Simulation summary

r2SCAN gives MgZr₃Zn₄ in I4/mmm an elongation of the crystal's equilibrium form of 1, a flatness of the equilibrium crystal shape of 1.04, a ⟨γ⟩_Wulff of 1.67 J m⁻², an E_form (5 nm NP) of -0.058 eV atom⁻¹ and a sphericity Ψ of the equilibrium particle shape of 0.97.
r2SCAN predicts that NbS in P-6m2 (remark: with most of the surface rearranged) has an elongation of the crystal's equilibrium form of 1.07, a flatness of the equilibrium crystal shape of 1, an area fraction of the dominant facet family in the Wulff shape of 59 %, a ⟨γ⟩_Wulff of 1.097 J m⁻², an E_form (5 nm NP) of -0.936 eV atom⁻¹ and a sphericity Ψ of the equilibrium particle shape of 0.96.
r2SCAN gives GaIrO₄ in Cmmm an elongation of the crystal's equilibrium form of 1.05, a flatness of the equilibrium crystal shape of 2.01, an area fraction of the dominant facet family in the Wulff shape of 47 %, a ⟨γ⟩_Wulff of 1.242 J m⁻², an E_form (5 nm NP) of -1.214 eV atom⁻¹ and a sphericity Ψ of the equilibrium particle shape of 0.84.
r2SCAN predicts that ScNiGa₂ in Cmcm has an elongation of the crystal's equilibrium form of 1.04, a flatness of the equilibrium crystal shape of 1.1, an area fraction of the dominant facet family in the Wulff shape of 35 %, a ⟨γ⟩_Wulff of 1.607 J m⁻², an E_form (5 nm NP) of -0.493 eV atom⁻¹ and a sphericity Ψ of the equilibrium particle shape of 0.96.
r²SCAN+rVV10 gives CuGeSiP₃ in Cm an elongation of the crystal's equilibrium form of 1.11, a flatness of the equilibrium crystal shape of 1.023, an area fraction of the dominant facet family in the Wulff shape of 19 %, a ⟨γ⟩_Wulff of 1.07 J m⁻², an E_form (5 nm NP) of -0.044 eV atom⁻¹ and a sphericity Ψ of the equilibrium particle shape of 0.95.
r²SCAN+rVV10 predicts that KAg₂PS₄ in I-42m has an elongation of the crystal's equilibrium form of 1, a flatness of the equilibrium crystal shape of 1.021, an area fraction of the dominant facet family in the Wulff shape of 47 %, a ⟨γ⟩_Wulff of 0.37 J m⁻², an E_form (5 nm NP) of -0.525 eV atom⁻¹ and a sphericity Ψ of the equilibrium particle shape of 0.90.
r2SCAN gives ZrTa₂C₃ in P-3m1 an elongation of the crystal's equilibrium form of 1, a flatness of the equilibrium crystal shape of 1, an area fraction of the dominant facet family in the Wulff shape of 100 %, a ⟨γ⟩_Wulff of 1.73 J m⁻², an E_form (5 nm NP) of -0.640 eV atom⁻¹ and a sphericity Ψ of the equilibrium particle shape of 0.81.
r2SCAN predicts that LiEuCu₂Ge₂ in P-3m1 has an elongation of the crystal's equilibrium form of 1, a flatness of the equilibrium crystal shape of 1.01, an area fraction of the dominant facet family in the Wulff shape of 32 %, a ⟨γ⟩_Wulff of 1.01 J m⁻², an E_form (5 nm NP) of -0.291 eV atom⁻¹ and a sphericity Ψ of the equilibrium particle shape of 0.94.
r2SCAN predicts that WC-type ZrTe (remark: with most of the surface rearranged) has an elongation of the crystal's equilibrium form of 1.44, a flatness of the equilibrium crystal shape of 1, an area fraction of the dominant facet family in the Wulff shape of 69 %, a ⟨γ⟩_Wulff of 1.01 J m⁻², an E_form (5 nm NP) of -0.847 eV atom⁻¹ and a sphericity Ψ of the equilibrium particle shape of 0.95.
r2SCAN gives scheelite HfGeO₄ an elongation of the crystal's equilibrium form of 1, a flatness of the equilibrium crystal shape of 1.29, an area fraction of the dominant facet family in the Wulff shape of 22 %, a ⟨γ⟩_Wulff of 1.52 J m⁻², an E_form (5 nm NP) of -2.703 eV atom⁻¹ and a sphericity Ψ of the equilibrium particle shape of 0.942.
r2SCAN gives Hf₆AlN in R-3 an elongation of the crystal's equilibrium form of 1, a flatness of the equilibrium crystal shape of 1.05, an area fraction of the dominant facet family in the Wulff shape of 42 %, a ⟨γ⟩_Wulff of 1.919 J m⁻², an E_form (5 nm NP) of -0.270 eV atom⁻¹ and a sphericity Ψ of the equilibrium particle shape of 0.94.
r²SCAN+rVV10 predicts that phi-AgIn2 in I4/mcm has an elongation of the crystal's equilibrium form of 1.04, a flatness of the equilibrium crystal shape of 1, a ⟨γ⟩_Wulff of 0.80 J m⁻², an E_form (5 nm NP) of 0.085 eV atom⁻¹, a sphericity Ψ of the equilibrium particle shape of 0.98 and a {001} Wulff area fraction of 1.8 %.